Formula  Space group  Theory  Formation energy [eV per atom]
La2Hf5O13  P1  DFT (r2SCAN)  -3.8
CrPSe3  C2/m  DFT (r2SCAN)  -0.4
Y2CdSe4  P2/m  HSEsol  -1.7
HgTiO3  R3c  DFT (r2SCAN)  -2.1
MnFeAlSn  I-4m2  DFT (r2SCAN)  0.0
FeVO3  Pnma  DFT (r2SCAN)  -2.1
LaCrO4  P6222  r²SCAN+U  -2.7
Ba3Mg2Sb2Te2  R-3m  r²SCAN+rVV10  -1.5
Rb5Mn3F14  I4/mmm  r²SCAN+U  -3.0
SrHg  Fd-3m  DFT (r2SCAN)  -0.3
TlCu3Se2  P-3m1  DFT (r2SCAN)  -0.2
Li2AgGeO4  P4/nmm  DFT (r2SCAN)  -1.5
Sr2ZnMoO6  I4/m  DFT (PBE)  -2.3
PbBr3  Fm-3m  hybrid DFT (HSE06)  -0.5
CuFeSeS  P2  DFT (r2SCAN)  -0.4
CsWF7  R3m  DFT (PBE)  -2.8